{"formula": "monoclinic Ba2BiSbO5", "sg": "P21", "xc": "r2SCAN", "density [g/cm³]": 6.904, "mean distance to the nearest neighbour [Å]": 2.153, "lattice constant a [Å]": 5.990, "lattice constant b [Å]": 7.584, "lattice constant c [Å]": 7.330, "β of the conventional cell [°]": 98.05}